## ScInO3 in C2/m, (100) surface, 5.8 Å film
DFT (PBEsol) results
remark: doubtful: it includes the strain energy of another functional's geometry
surface energy per unit area: 0.95 J/m2

## zinc-blende ZnS in F-43m, (110) surface, 11.4 Å film
Stillinger-Weber (force field) results
surface energy per unit area: 1.19 J/m2